Calculated properties

cubic Ni$_2$GaO$_4$ (space group #227), neutral Ga vacancy, Ga-rich; r2SCAN+U; unrelaxed defect formation energy 8.23 eV; total moment difference (final − initial) -3 Bohr magnetons
half-Heusler TiNiSn, neutral Ni vacancy, Ni-rich; DFT (r2SCAN); unrelaxed defect formation energy 2.40 eV; total moment difference (final − initial) 0.0 Bohr magnetons